HSE06 on r2SCAN geometries gives interstitial H (charge 0; as H on metal; nearest metals Zn at 1.7 Å, Zn at 1.7 Å, Ga at 3.0 Å, Zn at 3.3 Å and In at 3.4 Å) in amorphous InGaZnO4 with a low mass density of 5.53 g cm⁻³ (remark: not checked against measurements; a learned potential made the glass; the structure isn't a minimum in HSE06; this form is never the stable one in HSE06) a standard deviation σ of the entire In, Ga and H hyperfine pattern in ESR of 13.8 mT, an overall ESR hyperfine broadening from In, Ga and H nuclei (standard deviation σ, single dominant nucleus excluded) of 4.3 mT and a participation ratio (PR) of the spin density as a fraction of a roughly 170-atom cell of 0.048.